Computed values

We ran DFT (r2SCAN) on neutral interstitial arsenic (As_i) in ordered Ba2AsCl0.5I0.5 (P2/m) (32-atom cell) and found that its displacement d_max of the most displaced host atom is 0.681 Å.
When neutral interstitial aluminum (Al_i) in Zr3AlS (Cmcm) (30-atom cell) is calculated with DFT (r2SCAN), the displacement d_max of the most displaced host atom is 1.312 Å.
We ran r2SCAN+D3(BJ) on neutral interstitial gallium (Ga_i) in ordered GaTe0.5Se0.125S0.375 (Pm) (32-atom cell) and found that its displacement d_max of the most displaced host atom is 0.270 Å.
We ran DFT (r2SCAN) on the neutral oxygen interstitial (O_i) in Ti4NiAgAl6 (Imm2) (24-atom cell) and found that its displacement d_max of the most displaced host atom is 0.306 Å.
We ran DFT (r2SCAN) on the neutral hydrogen interstitial (H_i) in V6CrGe (Pm-3) (32-atom cell) and found that its displacement d_max of the most displaced host atom is 0.091 Å.
We ran DFT (r2SCAN) on the neutral copper interstitial (Cu_i) in K4HClBr2 (P2/m) (32-atom cell) and found that its displacement d_max of the most displaced host atom is 1.486 Å.
When a neutral H interstitial in RuRh2 (P-3m1) (27-atom cell) is calculated with DFT (r2SCAN), the displacement d_max of the most displaced host atom is 0.029 Å.
We ran DFT (r2SCAN) on a neutral phosphorus-on-silver antisite defect (P_Ag) in K4AgAuP2 (C2/m) (32-atom cell) and found that its displacement d_max of the most displaced host atom is 0.461 Å.
When neutral interstitial oxygen (O_i) in FrYO2 (P6_3/mmc) (32-atom cell) is calculated with DFT (r2SCAN), the displacement d_max of the most displaced host atom is 0.159 Å.
We ran DFT (r2SCAN) on neutral interstitial oxygen (O_i) in Cu6SnO8 (Fm-3m) (30-atom cell) and found that its displacement d_max of the most displaced host atom is 0.270 Å.
When a neutral scandium-on-zirconium antisite defect (Sc_Zr) in ScZrS (P4/nmm) (24-atom cell) is calculated with DFT (r2SCAN), the displacement d_max of the most displaced host atom is 0.139 Å.
We ran hybrid DFT (HSE06) on neutral interstitial arsenic (As_i) in Cs2Sr2AsBi (P4mm) (24-atom cell) and found that its displacement d_max of the most displaced host atom is 0.867 Å.
When the neutral neon interstitial (Ne_i) in ZrWO4 (I4_1/amd) (24-atom cell) is calculated with DFT (r2SCAN), the displacement d_max of the most displaced host atom is 0.086 Å.
When neutral interstitial lithium (Li_i) in Li2MnTeO6 (C2) (30-atom cell) is calculated with DFT (r2SCAN), the displacement d_max of the most displaced host atom is 1.475 Å.
When neutral interstitial selenium (Se_i) in Pt3TeS2Se3 (P3m1) (36-atom cell) is calculated with r2SCAN+D3(BJ) (remark: doubtful: the result may have an error that comes from the set-up or the analysis), the displacement d_max of the most displaced host atom is 1.737 Å.
We ran DFT (r2SCAN) on a neutral N interstitial in BaCaIr2N2 (P-4m2) (24-atom cell) and found that its displacement d_max of the most displaced host atom is 0.232 Å.
When a neutral N interstitial in U2N2S (P-3m1) (30-atom cell) is calculated with DFT (PBEsol), the displacement d_max of the most displaced host atom is 0.204 Å.
We ran DFT (r2SCAN) on neutral interstitial fluorine (F_i) in sodium hexafluorogallate (R-3) (30-atom cell) and found that its displacement d_max of the most displaced host atom is 0.997 Å.
We ran DFT (r2SCAN) on the neutral hydrogen interstitial (H_i) in C14 Be2W (P6_3/mmc) (36-atom cell) and found that its displacement d_max of the most displaced host atom is 0.109 Å.
When a neutral rhenium-on-tungsten antisite defect (Re_W) in W2MoReS8 (Imm2) (24-atom cell) is calculated with r2SCAN+rVV10 (remark: doubtful: the cells may differ in a second way, such as a distortion that only some of them made, so their differences needn't come from the stated change), the displacement d_max of the most displaced host atom is 0.117 Å.
When a neutral oxygen-site vacancy (V_O) in Sr2PtNiO6 (R-3) (40-atom cell) is calculated with DFT (r2SCAN), the displacement d_max of the most displaced host atom is 0.364 Å.
We ran DFT (r2SCAN) on a neutral indium-on-antimony antisite defect (In_Sb) in In2B2As3Sb (Cm) (48-atom cell) and found that its displacement d_max of the most displaced host atom is 0.394 Å.
When a neutral F interstitial in InGa5PAs5 (Pm) (24-atom cell) is calculated with DFT (r2SCAN), the displacement d_max of the most displaced host atom is 0.279 Å.
We ran DFT (r2SCAN) on a neutral Mn interstitial in TlMnAsI6 (P312) (27-atom cell) and found that its displacement d_max of the most displaced host atom is 1.704 Å.